Calculated properties

One He atom in glassy Y2O3 (at one cell's bottleneck, in a ring of 3 Y and 3 O atoms, centred 1.77 Å from the nearest atom of the undisturbed glass, closest contact He to O 2.06 Å) was studied in PBE0-D3(BJ) on r2SCAN+rVV10 geometries (remark: not checked against measurements; a learned potential made the glass; bonds of the glass change; counted from a lower form of the glass), where its barrier to permeation (highest point of the easiest path through the glass, relative to the free gas) equals 1.57 eV and its barrier to diffusion (highest point of the easiest path through the glass, relative to the lowest site) equals 1.37 eV.
One NH3 molecule in glassy GeO2 (in the limiting constriction of one cell, whose centre lies 2.81 Å from the nearest atom of the undistorted network, shortest contact 2.24 Å for H···O) was studied in r2SCAN on r2SCAN+rVV10 geometries (remark: not checked against measurements; a learned potential made the glass; one of the path's saddles is unconfirmed, so the barrier may be too low; a lower path may be missing), where its barrier to permeation (highest point of the easiest path through the glass, relative to the free gas) equals -0.07 eV and its barrier to diffusion (highest point of the easiest path through the glass, relative to the lowest site) equals 1.15 eV.